Simulation summary

r2SCAN with HSE06 band edges run on orthorhombic BaO₃Ti, native Ba interstitial (remark: By its imaginary polar vibration the perfect crystal would distort at 0 K, and these numbers are for the undistorted form) finished: reorganisation energy λ for hole capture by a centre of charge +1 = 0.63 eV, Huang–Rhys factor (lower bound) for hole capture in the +1 charge state = 10.6, classical activation barrier to radiationless hole capture at a centre of charge +1 = 3.26 eV
r2SCAN+rVV10 run on L21 Co₂MnAl(100) on a tetragonal KrF₂(101) substrate finished: shortest interatomic distance across the interface = 1.75 angstrom, interface dipole barrier = -1.94 eV